Computed values

Within LDA+SOC, Ti<sub>6</sub>TeSe (space group No. 200) (remark: doubtful: it includes the strain energy of another functional's geometry) is found to have an energy of mixing ΔE<sub>mix</sub> (reference states: Ti<sub>3</sub>Te and Ti<sub>3</sub>Se, both in space group Pm-3n) of 17.48 meV/atom.